the aqueous equilibrium [Au(H2O)4]³⁺ + C3H4N2 ⇌ [Au(C3H4N2)(H2O)3]³⁺ + H2O (ligand, in any protonation state: imidazole) was studied in PBE0-D3(BJ)/SMD//B3LYP-D4 with no outer waters (remark: the same calculation in ωB97M-V/SMD missed its lab check; the method's mean absolute error on like measurements is 8.8 log units), where its log10 of the complex formation constant at 25 °C equals 21.9.
the formation of [Cu(C₂H₄N₄)(OH)] and 3 H₂O from [Cu(H₂O)₄]⁺ and C₂H₃N₄⁻ in aqueous solution (ligand, in any protonation state: 3-amino-1,2,4-triazole) was studied in ωB97M-V/SMD//B3LYP-D4 with 12 explicit outer waters (remark: this method missed its lab check; the method's mean absolute error on like measurements is 1.8 log units), where its log10 of the complex formation constant at 25 °C equals 9.3 and its standard Gibbs free energy of reaction at 25 °C equals -53.2 kJ mol⁻¹.
the aqueous complexation of [La(H₂O)₉]³⁺ with the dianion HPO₄²⁻ yielding [La(HPO₄)(H₂O)₇]⁺ plus 2 H₂O (ligand, in any protonation state: phosphate) was studied in ωB97M-V/SMD//B3LYP-D4 with 12 explicit outer waters (remark: this method missed its lab check; the method's mean absolute error on like measurements is 1.8 log units), where its log10 of the complex formation constant at 25 °C equals 4.5 and its standard Gibbs free energy of reaction at 25 °C equals -25.7 kJ mol⁻¹.
Within PBE0-D3(BJ)/SMD//B3LYP-D4 with 12 explicit outer waters, the displacement of 2 H₂O from [Ni(H₂O)₆]²⁺(aq) by CO₃²⁻(aq) to form [Ni(CO₃)(H₂O)₄](aq) (ligand, in any protonation state: carbonate) (remark: the same calculation in ωB97M-V/SMD missed its lab check; the method's mean absolute error on like measurements is 2.2 log units) is found to have a log10 of the complex formation constant at 25 °C of 10.1.
Within PBE0-D3(BJ)/SMD//B3LYP-D4 with no outer waters, the formation of [Cu(C₃H₆NO₂)(H₂O)] and 3 H₂O from [Cu(H₂O)₄]⁺ and C₃H₆NO₂⁻ in aqueous solution (ligand, in any protonation state: L-alaninate) (remark: the same calculation in ωB97M-V/SMD missed its lab check; the method's mean absolute error on like measurements is 8.8 log units) is found to have a log10 of the complex formation constant at 25 °C of 13.1.
Within ωB97M-V/C-PCM//B3LYP-D4 with no outer waters, the displacement of 2 H₂O from [Cu(H₂O)₆]²⁺(aq) by C₃H₆NO₂⁻(aq) to form [Cu(C₃H₆NO₂)(H₂O)₄]⁺(aq) (ligand, in any protonation state: β-alaninate) (remark: the same calculation in ωB97M-V/SMD missed its lab check) is found to have a log10 of the complex formation constant at 25 °C of 23.6.
the complex formation equilibrium C₂H₃N + [Cu(H₂O)₆]²⁺ ⇌ [Cu(C₂H₃N)(H₂O)₅]²⁺ + H₂O in aqueous medium (ligand, in any protonation state: acetonitrile) was studied in PBE0-D3(BJ)/SMD//B3LYP-D4 with no outer waters (remark: the same calculation in ωB97M-V/SMD missed its lab check; the method's mean absolute error on like measurements is 8.8 log units), where its log10 of the complex formation constant at 25 °C equals 0.8.
the formation of [Cu(C₂H₃O₂)(H₂O)] and 3 H₂O from [Cu(H₂O)₄]⁺ and C₂H₃O₂⁻ in aqueous solution (ligand, in any protonation state: acetate) was studied in r²SCAN-D4/SMD//B3LYP-D4 with no outer waters (remark: the same calculation in ωB97M-V/SMD missed its lab check; the method's mean absolute error on like measurements is 8.8 log units), where its log10 of the complex formation constant at 25 °C equals 8.9.
Within ωB97M-V/SMD//B3LYP-D4 with no outer waters, the aqueous equilibrium [Zn(H2O)6]²⁺ + C3H3NS ⇌ [Zn(C3H3NS)(H2O)5]²⁺ + H2O (ligand, in any protonation state: thiazole) (remark: this method missed its lab check; the method's mean absolute error on like measurements is 8.1 log units) is found to have a log10 of the complex formation constant at 25 °C of 0.9 and a standard Gibbs free energy of reaction at 25 °C of -5.3 kJ mol⁻¹.
the complex formation equilibrium C₃H₄N₂ + [Hg(H₂O)₆]²⁺ ⇌ [Hg(C₃H₄N₂)(H₂O)₅]²⁺ + H₂O in aqueous medium (ligand, in any protonation state: pyrazole) was studied in ωB97M-V/SMD//B3LYP-D4 with 12 explicit outer waters (remark: this method missed its lab check; the method's mean absolute error on like measurements is 1.8 log units), where its log10 of the complex formation constant at 25 °C equals 4.6 and its standard Gibbs free energy of reaction at 25 °C equals -26.3 kJ mol⁻¹.
the formation of [Zn(H₃SiO₄)₂(H₂O)₃] and 2 H₂O from [Zn(H₃SiO₄)(H₂O)₅]⁺ and H₃SiO₄⁻ in aqueous solution (ligand, in any protonation state: silicate) was studied in PBE0-D3(BJ)/SMD//B3LYP-D4 with 12 explicit outer waters (remark: the same calculation in ωB97M-V/SMD missed its lab check; the method's mean absolute error on like measurements is 2.2 log units), where its log10 of the complex formation constant at 25 °C equals 4.4.
Within ωB97M-V/SMD//B3LYP-D4 with 12 explicit outer waters, the formation of [Pt(C₂H₇NO)(H₂O)₂]²⁺ from [Pt(H₂O)₄]²⁺ and C₂H₇NO with release of 2 H₂O in aqueous solution (ligand, in any protonation state: ethanolamine) (remark: this method missed its lab check; the method's mean absolute error on like measurements is 1.8 log units) is found to have a log10 of the complex formation constant at 25 °C of 13.5 and a standard Gibbs free energy of reaction at 25 °C of -77.3 kJ mol⁻¹.
Within LC-ωPBE-D3(BJ)/SMD//B3LYP-D4 with no outer waters, the reaction [Ga(H₂O)₆]³⁺ + C₂H₆O₂ ⇌ [Ga(C₂H₆O₂)(H₂O)₄]³⁺ + 2 H₂O in aqueous solution (ligand, in any protonation state: ethylene glycol) (remark: the same calculation in ωB97M-V/SMD missed its lab check; the method's mean absolute error on like measurements is 8.8 log units) is found to have a log10 of the complex formation constant at 25 °C of 0.3.
the aqueous equilibrium [Cu(CN)2(H2O)2]⁻ + CN⁻ ⇌ [Cu(CN)3]²⁻ + 2 H2O (ligand, in any protonation state: cyanide) was studied in ωB97M-V/SMD//B3LYP-D4 with 12 explicit outer waters plus a DLPNO-CCSD(T) correction found without them (remark: the same calculation in ωB97M-V/SMD missed its lab check; the method's mean absolute error on like measurements is 2.3 log units), where its log10 of the complex formation constant at 25 °C equals 7.7.
Within PBE0-D3(BJ)/SMD//B3LYP-D4 with no outer waters, the aqueous-phase complex formation equilibrium [Al(H₂O)₆]³⁺ + C₂H₄NO₂⁻ ⇄ [Al(C₂H₅NO₂)(OH)(H₂O)₄]²⁺ + H₂O (ligand, in any protonation state: glycinate) (remark: the same calculation in ωB97M-V/SMD missed its lab check; the method's mean absolute error on like measurements is 8.8 log units) is found to have a log10 of the complex formation constant at 25 °C of 19.9.
the aqueous-phase complex formation equilibrium [Ce(H₂O)₈]³⁺ + C₂H₃O₂⁻ ⇄ [Ce(C₂H₃O₂)(H₂O)₇]²⁺ + H₂O (ligand, in any protonation state: acetate) was studied in r²SCAN-D4/SMD//B3LYP-D4 with 12 explicit outer waters (remark: the same calculation in ωB97M-V/SMD missed its lab check; the method's mean absolute error on like measurements is 1.9 log units; Ce's f orbital was held fixed, which can move it by several kJ/mol), where its log10 of the complex formation constant at 25 °C equals 3.0.
the aqueous equilibrium [Sr(H2O)9]²⁺ + C4H4O6²⁻ ⇌ [Sr(C4H4O6)(H2O)7] + 2 H2O (ligand, in any protonation state: L-tartrate) was studied in ωB97M-V/C-PCM//B3LYP-D4 with no outer waters (remark: the same calculation in ωB97M-V/SMD missed its lab check), where its log10 of the complex formation constant at 25 °C equals 6.2.
the displacement of 2 H₂O from [Co(H₂O)₆]²⁺(aq) by C₃H₆NO₂⁻(aq) to form [Co(C₃H₆NO₂)(H₂O)₄]⁺(aq) (ligand, in any protonation state: β-alaninate) was studied in LC-ωPBE-D3(BJ)/SMD//B3LYP-D4 with no outer waters (remark: the same calculation in ωB97M-V/SMD missed its lab check; the method's mean absolute error on like measurements is 8.8 log units), where its log10 of the complex formation constant at 25 °C equals 14.4.
the aqueous equilibrium [La(H2O)9]³⁺ + Cl⁻ ⇌ [LaCl(H2O)7]²⁺ + 2 H2O was studied in ωB97M-V/SMD//B3LYP-D4 with 12 explicit outer waters (remark: this method missed its lab check; the method's mean absolute error on like measurements is 1.8 log units; a species may have a lower form), where its log10 of the complex formation constant at 25 °C equals -3.0 and its standard Gibbs free energy of reaction at 25 °C equals 17.2 kJ mol⁻¹.
Within r²SCAN-D4/SMD//B3LYP-D4 with 12 explicit outer waters, the aqueous equilibrium [Fe(H2O)6]²⁺ + CH2N5⁻ ⇌ [Fe(CH2N5)(H2O)5]⁺ + H2O (ligand, in any protonation state: 5-aminotetrazolate) (remark: the same calculation in ωB97M-V/SMD missed its lab check; the method's mean absolute error on like measurements is 1.9 log units) is found to have a log10 of the complex formation constant at 25 °C of 4.5.
the complex formation step NH₃ + [Fe(NH₃)₃(H₂O)₃]³⁺ ⇌ [Fe(NH₃)₄(H₂O)₂]³⁺ + H₂O in aqueous medium was studied in ωB97M-V/C-PCM//B3LYP-D4 with no outer waters (remark: the same calculation in ωB97M-V/SMD missed its lab check), where its log10 of the complex formation constant at 25 °C equals 5.8.
the aqueous-phase ligand exchange [Ni(H₂O)₆]²⁺ + C₆H₅O₇³⁻ → [Ni(C₆H₅O₇)(H₂O)₃]⁻ + 3 H₂O (ligand, in any protonation state: citrate) was studied in ωB97M-V/SMD//B3LYP-D4 with no outer waters (remark: this method missed its lab check; the method's mean absolute error on like measurements is 8.1 log units), where its log10 of the complex formation constant at 25 °C equals 22.2 and its standard Gibbs free energy of reaction at 25 °C equals -126.5 kJ mol⁻¹.
the reaction [Cu(H₂O)₄]⁺ + C₃H₂O₄²⁻ ⇌ [Cu(C₃H₂O₄)(H₂O)₂]⁻ + 2 H₂O in aqueous solution (ligand, in any protonation state: malonate) was studied in ωB97M-V/SMD//B3LYP-D4 with no outer waters (remark: this method missed its lab check; the method's mean absolute error on like measurements is 8.1 log units), where its log10 of the complex formation constant at 25 °C equals 7.2 and its standard Gibbs free energy of reaction at 25 °C equals -41.0 kJ mol⁻¹.
the aqueous equilibrium [Co(H2O)6]²⁺ + H2PO4⁻ ⇌ [Co(H2PO4)(H2O)5]⁺ + H2O (ligand, in any protonation state: phosphate) was studied in ωB97M-V/SMD//B3LYP-D4 with 12 explicit outer waters (remark: this method missed its lab check; the method's mean absolute error on like measurements is 1.8 log units), where its log10 of the complex formation constant at 25 °C equals 1.9 and its standard Gibbs free energy of reaction at 25 °C equals -11.0 kJ mol⁻¹.
Within PBE0-D3(BJ)/SMD//B3LYP-D4 with 12 explicit outer waters, the aqueous equilibrium [Ag(H2O)4]⁺ + SO4²⁻ ⇌ [Ag(SO4)(H2O)3]⁻ + H2O (ligand, in any protonation state: sulfate) (remark: the same calculation in ωB97M-V/SMD missed its lab check; the method's mean absolute error on like measurements is 2.2 log units) is found to have a log10 of the complex formation constant at 25 °C of 0.7.
the aqueous equilibrium [AgI2]⁻ + I⁻ ⇌ [AgI3]²⁻ was studied in ωB97M-V/SMD//B3LYP-D4 with no outer waters (remark: this method missed its lab check; the method's mean absolute error on like measurements is 8.1 log units), where its log10 of the complex formation constant at 25 °C equals 1.2 and its standard Gibbs free energy of reaction at 25 °C equals -6.9 kJ mol⁻¹.
the solution-phase equilibrium CHO₂⁻ + [Ni(H₂O)₆]²⁺ ⇌ [Ni(CHO₂)(H₂O)₅]⁺ + H₂O (solvent: water) (ligand, in any protonation state: formate) was studied in PBE0-D3(BJ)/SMD//B3LYP-D4 with no outer waters (remark: the same calculation in ωB97M-V/SMD missed its lab check; the method's mean absolute error on like measurements is 8.8 log units), where its log10 of the complex formation constant at 25 °C equals 7.4.
the formation of [Zn(C₂H₈N₂)₂(H₂O)₂]²⁺ from [Zn(C₂H₈N₂)(H₂O)₄]²⁺ and C₂H₈N₂ with release of 2 H₂O in aqueous solution (ligand, in any protonation state: ethylenediamine) was studied in PBE0-D3(BJ)/SMD//B3LYP-D4 with 12 explicit outer waters (remark: the same calculation in ωB97M-V/SMD missed its lab check; the method's mean absolute error on like measurements is 2.2 log units; a structure keeps a stray imaginary mode), where its log10 of the complex formation constant at 25 °C equals 8.0.
Within ωB97M-V/C-PCM//B3LYP-D4 with no outer waters, the aqueous equilibrium [Cu(H2O)4]⁺ + C2H4NO2⁻ ⇌ [Cu(C2H4NO2)(H2O)] + 3 H2O (ligand, in any protonation state: glycinate) (remark: the same calculation in ωB97M-V/SMD missed its lab check) is found to have a log10 of the complex formation constant at 25 °C of 12.8.
Within r²SCAN-D4/SMD//B3LYP-D4 with no outer waters, the aqueous-phase complex formation equilibrium [La(H₂O)₉]³⁺ + H₂PO₄⁻ ⇄ [La(H₂PO₄)(H₂O)₈]²⁺ + H₂O (ligand, in any protonation state: phosphate) (remark: the same calculation in ωB97M-V/SMD missed its lab check; the method's mean absolute error on like measurements is 8.8 log units) is found to have a log10 of the complex formation constant at 25 °C of 4.5.
Within ωB97M-V/SMD//B3LYP-D4 with 12 explicit outer waters, the ligand exchange reaction [MnF(H₂O)₅]⁺ + F⁻ → [MnF₂(H₂O)₄] + H₂O in water (remark: this method missed its lab check; the method's mean absolute error on like measurements is 1.8 log units) is found to have a log10 of the complex formation constant at 25 °C of 0.6 and a standard Gibbs free energy of reaction at 25 °C of -3.6 kJ mol⁻¹.
Within r²SCAN-D4/SMD//B3LYP-D4 with no outer waters, the aqueous equilibrium [PbCl3]⁻ + Cl⁻ + H2O ⇌ [PbCl4(H2O)]²⁻ (remark: the same calculation in ωB97M-V/SMD missed its lab check; the method's mean absolute error on like measurements is 8.8 log units) is found to have a log10 of the complex formation constant at 25 °C of -3.8.